Crystal & System & Theory & Computed band gap [eV] \\
\hline
W2MoS3Se3 & freestanding sheet & LDA & 1.74 \\